Calculated properties

1. GeSi5 (Imm2): GGA-PBE a 3.896 Å, cell parameter along the b axis 11.69 Å, unit-cell parameter c 5.509 Å
2. MoB (I41/amd): r²SCAN DOS within ~0.4 eV of EF 0.317 states/eV per atom
3. PtRu2 (001) (Immm), d_slab = 16.5 Å: GGA-PBE E_surf 3.2 J m-2
4. Pt3PdGe2Si2 (Pm): PET-OMat-S (machine-learned potential) enthalpy of formation -0.5 eV/atom
5. antifluorite diberyllium boride: GGA-PBE DOS within ~0.2 eV of EF 0.251 states/eV per atom, ⟨vF⟩ 9.569 10⁵ m/s
6. Mg2ZnO3 (P2/m), Au substituting for Zn, 1 in 8: r²SCAN theoretical largest gap near EF 1.165 eV, theoretical HOMO-LUMO gap 0.503 eV
7. Ca2BaAs2 (100) (Cmc21), d_slab = 4.6 Å: GGA-PBEsol E_surf 0.6 J m-2
8. Al7Cu (010) (Cmmm), d_slab = 5.8 Å: EAM (force field) E_surf 1.1 J m-2
9. fluorite-type cobalt disilicide (111), d_slab = 12.3 Å: DFT-LDA WF 5.2 eV [experimental value: CoSi2 (Fm-3m): work function = 4.4 eV (approximate mid-value of reported values)]
10. Bi4S3Se3 (Pm), sheet, 1 layer: PBE0@PBE E_vac − E_VBM 6.1 eV
11. L12 Cu3Au (111) (Pm-3m), d_slab = 8.6 Å: rSCAN WF 5.0 eV
12. Mo2WSi6 (C222), neutral missing Si atom (next to 2 Mo, 5 Si and 3 W), 36-atom supercell, elemental reference states: r²SCAN+SOC (remark: doubtful: it includes the strain energy of another functional's geometry) formation enthalpy 1.3 eV